Simulation summary

## hexagonal Y2O2S, -1% biaxial strain in the (11-20) plane
PBEsol results
CBM effective mass: 0.65 mₑ

## sanmartinite (ZnWO4), +1% biaxial strain in the (001) plane, other dimensions held
PBEsol results
CBM effective mass: 1.21 mₑ

## InAlO3 (space group C2/m, no. 12)
PBE results
CBM effective mass: 0.24 mₑ

## Zn6GaAl3O12 (space group Cm)
PBE+D4 results
CBM effective mass: 0.24 mₑ

## MgGeTi2O6 (space group R3, no. 146)
rev-vdW-DF2 results
remark: doubtful
CBM effective mass: 2.50 mₑ

## Zn3S2Se (space group Cm, no. 8), -1.6% uniaxial strain along [100]
PBEsol results
CBM effective mass: 0.15 mₑ

## NaReO4 (space group I41/amd, no. 141)
r2SCAN+rVV10 results
CBM effective mass: 2.61 mₑ

## La4MgOS6 (space group P63mc), +3% uniaxial strain along [0001], other dimensions held
PBE results
CBM effective mass: 3.19 mₑ